Computed values

Within DFT (r2SCAN), a (103)-oriented tetragonal MgAl2SiN4 surface (I-42m) is found to have a surface energy of 2.90 J/m².

a (100)-oriented olivine-type Mg2GeSe4 surface was studied in r2SCAN+rVV10, where its surface energy equals 0.46 J/m².

Within r2SCAN+U+rVV10, a (010)-oriented triclinic LaBi3Ni4O12 surface (P1) (remark: may be polar) is found to have a surface energy of 1.10 J/m².

a (310)-oriented tetragonal Fe8Zn surface (I4/mmm) was studied in DFT (r2SCAN), where its surface energy equals 2.32 J/m².

The (100) surface of Ca2GeS4 (Pnma) was studied in DFT (r2SCAN), where its surface energy equals 0.58 J/m².

The (001) surface of LaNbO4 (I41/a) was studied in DFT (r2SCAN), where its surface energy equals 0.80 J/m².

a (102)-oriented tetragonal Ca3Al2O6 surface (I4/mmm) was studied in DFT (r2SCAN), where its surface energy equals 1.28 J/m².

a (100)-oriented orthorhombic Sc16Mo7SeO48 surface (Fmmm) was studied in DFT (r2SCAN), where its surface energy equals 0.93 J/m².

The (1-11) surface of HfSn15H64 (P1) was studied in r2SCAN+rVV10, where its surface energy equals 0.08 J/m².

The (11-1) surface of Ag2HgSnTeSe3 (Cm) was studied in r2SCAN+rVV10 (remark: perhaps lowered by a distortion), where its surface energy equals 0.38 J/m².

a (321)-oriented tetragonal SrAu2Zn9 surface (I4_1/amd) was studied in DFT (r2SCAN), where its surface energy equals 1.08 J/m².

Within DFT (r2SCAN), a (211)-oriented L12 Fe3Ge surface is found to have a surface energy of 1.99 J/m².